First-principles data

Formula & Space group & Method & Result \\
\hline
ScMg₄Cu₅ & P4/mmm, no. 123 & r2SCAN meta-GGA & shear elastic modulus 42.6 GPa; modulus of elasticity 108 GPa; Poisson's ratio (μ) 0.27; crystal density 4.89 g/cm3; bulk modulus B 78.0 GPa; universal anisotropic index 1.4 \\
Sr₂Re₆S₁₁ & R-3c, no. 167 & r2SCAN meta-GGA & heat of formation -1.02 eV/atom \\
Rb₃Bi(PO₄)₂ & P-3m1, no. 164 & r2SCAN meta-GGA & me* (∥ ab) 0.47 m_0; conduction-band effective mass along c 1.5 m_0 \\
FeAsP & Pmn2₁, no. 31 & r2SCAN + SOC & valence-band spin-splitting energy 0.00 meV; SOC-induced conduction-band spin splitting 5 meV \\